Calculated properties

Task: estimate the rev-vdW-DF2 result for gaseous ReC5O5 in the saturated vapor over solid Re2(CO)10 (molecular solid, space group: C2/c, formula units per primitive cell: 2) (remark: this method missed its lab check on differences between like compounds; melting and decomposition are ignored; this method overstates metal-organics' vapor pressures, on average over tenfold; this functional's sublimation energies depend on the pseudopotentials).
Answer: gas-phase mole fraction at the 1 Torr saturation temperature 5.1e-13